First-principles data

formula; system; theory; absolute out-of-plane displacement from the sheet mid-plane [Å]; Bader charge on the Cs atom [e]; Hirshfeld magnetic moment of Cs [Bohr magnetons]; net spin moment [Bohr magnetons]; distance of closest approach between Cs and S atoms [Å]; distance of closest approach between Cs and Zr atoms [Å]
isolated Cs atom on substrate-free 1T-ZrS2 single layer with a cross-layer S vacancy pair on nearest-neighbour top and bottom sites; transition state for permeation through the layer; r2SCAN+rVV10; 0.10; 0.75; 0.01; 1; 3.08; 3.29